DFT results

compound; space group; system; functional; surface energy [J/m²]
tetragonal BaAu2InSn(110) slab; P4/nmm; thickness t = 7.3 Å; PBEsol; 0.7
orthorhombic Au3SbBi2(100) slab; Cmcm; thickness t = 13.6 Å; PBEsol; 0.6
rhombohedral Cd2Zn3STe4(11-20) slab; R3m; thickness t = 6.5 Å; HSE06; 0.2
Ti5Co4Cu; P4/mmm; (101) surface, 11.5 Å film; PBEsol; 2.6